{"formula": "PdSrP", "sg": "I4₁md, no. 109", "case": "uniaxial [100] strain of -1.5%, laterally clamped", "xc": "DFT-LDA", "calculated bandgap energy [eV]": 0.0}
{"formula": "ZrVW", "sg": "P4/nmm", "xc": "r²SCAN", "ρλ along the c-axis [10⁻¹⁶ Ω m²]": 14.99}
{"formula": "La2CoAg3Si4", "sg": "C222", "xc": "GGA-PBEsol", "remark": "not the ground state", "enthalpy of formation [eV/atom]": -0.5}
{"formula": "Al₂Au₂S₃Se", "sg": "C2, no. 5", "xc": "GGA-PBEsol", "volume per atom [Å³ per atom]": 21}
{"formula": "Na2Pd3O4", "sg": "Immm", "case": "-1% uniaxial strain along [001]", "xc": "r²SCAN", "minimum optical phonon frequency ω_min at the Γ point (imaginary modes negative) [cm^-1]": 78.41}
{"formula": "WV₂", "sg": "I4/mmm, no. 139", "xc": "HSE", "volume per atom [Å³ per atom]": 14}
{"formula": "Al₃Ag₄", "sg": "Immm, no. 71", "case": "(001) in-plane biaxial strain of +2%, no out-of-plane cell relaxation", "xc": "r²SCAN", "minimum optical phonon frequency ω_min at the Γ point (imaginary modes negative) [cm^-1]": 46.56}
{"formula": "Ti2PdCu", "sg": "P4/mmm", "case": "on the lattice of Sc2PdCu", "xc": "r²SCAN", "remark": "without LO-TO splitting", "highest-frequency Γ mode without LO–TO splitting [cm^-1]": 185}
{"formula": "Zn₂Pt₂YSr", "sg": "P3̄m1, no. 164", "xc": "PET-OMat-S (machine-learned potential)", "remark": "without LO-TO splitting", "highest-frequency Γ mode without LO–TO splitting [cm^-1]": 191}
{"formula": "RuMo", "sg": "Pmma, no. 51", "xc": "r²SCAN", "near-Fermi-level density of states (DOS, window half-width ≈ 0.2 eV) [states/eV per atom]": 1.116, "average vF [10⁵ m/s]": 3.857, "Drude plasma energy ħω_p averaged over directions [eV]": 6.724, "product of resistivity and electron mean free path, averaged over directions [10⁻¹⁶ Ω m²]": 5.724}
{"formula": "La₂SbO₂", "sg": "I4/mmm, no. 139", "xc": "HSE", "near-Fermi-level density of states (DOS, window half-width ≈ 0.4 eV) [states/eV per atom]": 0.148, "ω_max(Γ) of the simulation cell [cm^-1]": 540.4}
{"formula": "Ta₂Se₃", "sg": "P2₁/m, no. 11", "xc": "GGA-PBEsol", "remark": "without LO-TO splitting", "highest-frequency Γ mode without LO–TO splitting [cm^-1]": 284}
{"formula": "ordered Mg₀.₅Zn₀.₅Cu", "sg": "Fm3̄m, no. 225", "xc": "GGA-PBEsol", "remark": "without LO-TO splitting", "highest-frequency Γ mode without LO–TO splitting [cm^-1]": 296}
{"formula": "Lu2PdAg", "sg": "P4/mmm", "xc": "HSE", "volume per atom [Å³ per atom]": 22}
{"formula": "BiCrF6", "sg": "R-3", "xc": "r2SCAN+rVV10", "enthalpy of formation [eV/atom]": -2.8}
{"formula": "Nb₂CaO₆", "sg": "C2/m, no. 12", "case": "keeping the SrNb₂O₆ lattice", "xc": "DD-PBE0+SOC", "calculated bandgap energy [eV]": 6.1}